Calculated properties

polar Pca2₁ HfO2 containing Bi on 12.5% of cation sites together with compensating O-site vacancies on 3.12% of O sites (stress-free, one quasi-random Hf28Bi4O62 cell) was studied in r2SCAN+rVV10, where its effective coordination number (ECN) of Bi equals 5.6, its d_mean(Bi), bond length equals 2.285 Å, its effective coordination number (ECN) of Hf equals 6.4, its d_mean(Hf), bond length equals 2.121 Å, its effective coordination number (ECN) of O equals 3.2 and its d_mean(O), bond length equals 2.131 Å. antipolar orthorhombic Pbca ZrO2 with a bismuth cation fraction of 12.5% and a compensating oxygen-vacancy concentration of 3.12% of O sites (stress-free, one quasi-random Zr28Bi4O62 cell) was studied in r2SCAN+rVV10, where its effective coordination number (ECN) of Bi equals 5.9, its d_mean(Bi), bond length equals 2.307 Å, its effective coordination number (ECN) of Zr equals 6.6, its d_mean(Zr), bond length equals 2.145 Å, its effective coordination number (ECN) of O equals 3.3 and its d_mean(O), bond length equals 2.155 Å.